Simulation summary

Compound, System, Method, Remark, "net GPC (Ru, 100 °C) [atoms/nm²]", "net GPC (Ru, 200 °C) [atoms/nm²]"
"three-reactant thermal ALD of ruthenium on the Ru(0001) facet, with a RuCl4 dose, then a HI dose, then a H2 dose", "doses: 10 Pa for 2 s then 100 Pa for 10 s then 100 Pa for 10 s, with 5 s purges", a mean-field microkinetic model on rev-vdW-DF2 (worse than guessing on published processes), this model missed its lab check; by-products leave only because the model's crowding weakens their binding; self-limited growth, 1.3, 3.0